DFT results

The reaction H* + H* → H2(g) (recombinative desorption) at two bonded surface atoms (Si-H and Ge-H) on H-covered Si(110) (1.25 nm² cell) was studied in transition-state theory on HSE06-D3(BJ)//r2SCAN+rVV10 (remark: r2SCAN+rVV10 missed its lab check on barriers; a higher saddle may lie on the way; other bonds change too; the surface rearranged as it relaxed), where its log10 of the rate constant of crossing the barrier in s⁻¹ (400 °C) equals -4.2, its log10 of the rate constant of crossing the barrier in s⁻¹ (600 °C) equals -0.1, its log10 of the rate constant of crossing the barrier in s⁻¹ (800 °C) equals 2.5 and its log10 of the rate constant of crossing the barrier in s⁻¹ (1000 °C) equals 4.3. Within transition-state theory on r2SCAN+rVV10, the reaction Si-H* + ZrCl4 → Si-Cl* + ZrHCl3 (ligand's swap with surface hydrogen) on dimerized silicon (100)-(2×1) with one Si–H bond per dimer atom (cell area 1.18 nm²) (remark: not checked against measurements; the products lie above the transition state) is found to have a log10 of the rate constant of crossing the barrier in s⁻¹ (from the adsorbed state, 300 °C) of 2.2 and a log10 of the rate constant of crossing the barrier in s⁻¹ (from the adsorbed state, 400 °C) of 3.6. Within transition-state theory on RPBE//r2SCAN+rVV10, the etch step (*O)2SiF2 + HF(g) + iPrOH(g) → (*O)SiF3 + *OH + CH3(CH(CH3)(OH))(g) (HF breaking the Si-O back bond, with iPrOH as the proton's relay; once the site has reacted with 1 HF) on a-SiO2 (4.1 OH/nm²) (Si center, neighbors before reaction F (1.57 Å), F (1.58 Å), O (1.60 Å) and O (1.61 Å), scission of the 1.61 Å bond, 1.45 nm² cell) (remark: r2SCAN+rVV10 missed its lab check on barriers; one patch of a glass that a learned potential made; one site of one small amorphous model; the products lie above the transition state; the surface is metastable, as it has a lower form) is found to have a log10 of the rate constant of crossing the barrier in s⁻¹ (from the adsorbed state, 25 °C) of -0.4 and a log10 of the rate constant of crossing the barrier in s⁻¹ (from the adsorbed state, 250 °C) of 5.4.